Computed values

We ran SevenNet-l3i5 (machine-learned potential) on Rb2AgHoF6 (I4/m) and found that its frequency of the lowest Γ-point optical mode (negative values denote imaginary frequencies) is -34.11 cm-1.
We ran LDA on Ti$_2$Au$_2$AlTl (P$\bar{4}$m2, No. 115) and found that its frequency of the lowest Γ-point optical mode (negative values denote imaginary frequencies) is 79.64 cm-1.
We ran rigid-ion Morse (force field) on CaZn$_2$O$_3$ (Immm, No. 71) and found that its frequency of the lowest Γ-point optical mode (negative values denote imaginary frequencies) is -52.26 cm-1.
When SrYFe$_2$O$_5$ (P4/mmm, No. 123) is calculated with PBEsol, the frequency of the lowest Γ-point optical mode (negative values denote imaginary frequencies) is 83.19 cm-1.